Calculated properties

1. monoclinic Na$_{3}$TlBr$_{6}$ (P2$_{1}$/c, monoclinic): r²SCAN+rVV10 specific heat c$_{v}$ at 298 K 0.323 J g⁻¹ K⁻¹
2. monoclinic ScWN$_{3}$ (P2$_{1}$/m, monoclinic): r2SCAN specific heat c$_{v}$ at 298 K 0.327 J g⁻¹ K⁻¹
3. NdPO4 (P6222): r2SCAN specific heat c$_{v}$ at 298 K 0.421 J g⁻¹ K⁻¹
4. La3CoO6 (Cmc21): r²SCAN+U specific heat c$_{v}$ at 298 K 0.366 J g⁻¹ K⁻¹
5. cubic BaSr$_{3}$O$_{4}$ (Pm$\bar{3}$m, cubic): r2SCAN specific heat c$_{v}$ at 298 K 0.392 J g⁻¹ K⁻¹
6. SrMo2O5(SeO3)2 (P-1): r²SCAN+rVV10 specific heat c$_{v}$ at 298 K 0.483 J g⁻¹ K⁻¹
7. rhombohedral BiCr$_{3}$(BO$_{3}$)$_{4}$ (R32, rhombohedral): r²SCAN+U specific heat c$_{v}$ at 298 K 0.512 J g⁻¹ K⁻¹
8. orthorhombic SrCaZnSbP (Cmc2$_{1}$, orthorhombic): r²SCAN+rVV10 specific heat c$_{v}$ at 298 K 0.343 J g⁻¹ K⁻¹
9. RbBiS2 (R-3m): r²SCAN+rVV10 specific heat c$_{v}$ at 298 K 0.267 J g⁻¹ K⁻¹
10. monoclinic strontium selenite (P2$_{1}$/c, monoclinic): r²SCAN+rVV10 specific heat c$_{v}$ at 298 K 0.459 J g⁻¹ K⁻¹
11. monoclinic strontium hexahydroxozincate (P2$_{1}$/c, monoclinic): r2SCAN specific heat c$_{v}$ at 298 K 0.681 J g⁻¹ K⁻¹
12. K2HgO2 (I4/mmm): r2SCAN specific heat c$_{v}$ at 298 K 0.358 J g⁻¹ K⁻¹
13. rhombohedral LiCa$_{3}$SbO$_{6}$ (R$\bar{3}$c, rhombohedral): r2SCAN specific heat c$_{v}$ at 298 K 0.635 J g⁻¹ K⁻¹
14. Cd4BeTe5 (I-4): r²SCAN+rVV10 specific heat c$_{v}$ at 298 K 0.216 J g⁻¹ K⁻¹
15. orthorhombic MgZnTe$_{2}$ (Pmn2$_{1}$, orthorhombic): r²SCAN+rVV10 specific heat c$_{v}$ at 298 K 0.275 J g⁻¹ K⁻¹
16. orthorhombic Mg$_{2}$HgS$_{3}$ (Fdd2, orthorhombic): r2SCAN specific heat c$_{v}$ at 298 K 0.389 J g⁻¹ K⁻¹
17. α-aluminum arsenate: r2SCAN specific heat c$_{v}$ at 298 K 0.600 J g⁻¹ K⁻¹
18. Ti3O3N2 (Cmc21): r2SCAN specific heat c$_{v}$ at 298 K 0.656 J g⁻¹ K⁻¹
19. InSiO3 (P-31m): r2SCAN specific heat c$_{v}$ at 298 K 0.431 J g⁻¹ K⁻¹
20. monoclinic Li$_{5}$TaO$_{5}$ (C2/c, monoclinic): r2SCAN specific heat c$_{v}$ at 298 K 0.679 J g⁻¹ K⁻¹
21. monoclinic CaMo$_{3}$(BO$_{3}$)$_{4}$ (C2, monoclinic): r²SCAN+U specific heat c$_{v}$ at 298 K 0.560 J g⁻¹ K⁻¹
22. monoclinic barium indate (C2/m, monoclinic): r2SCAN specific heat c$_{v}$ at 298 K 0.329 J g⁻¹ K⁻¹
23. tetragonal zinc phosphide: r2SCAN specific heat c$_{v}$ at 298 K 0.444 J g⁻¹ K⁻¹
24. tetragonal BaSr$_{2}$Fe$_{2}$O$_{6}$ (I4/mmm, tetragonal): r²SCAN+U specific heat c$_{v}$ at 298 K 0.443 J g⁻¹ K⁻¹